First-principles data

Crystal	Case	Functional	Remark	Shortest bond length Ti-Si [Å]	Longest bond length Ti-Si [Å]	Bond length Ti-I (to the adsorbate) [Å]
clean (001) face of TiSi₂ in the C54 structure	surface Ti atom (bonded to 8 Si, and to I of the adsorbate; 0.1 Å above the adsorbate-free surface's top heavy atom; one of 2 alike) beside reacted SiH2I2 (split into SiH2 (on Si and Ti) and 2 × I (on Ti)), at a coverage of 0.64/nm²	r2SCAN+rVV10	the thin slab distorts; the surface is metastable, as it has a lower form; other products may be lower	2.62	2.89	2.66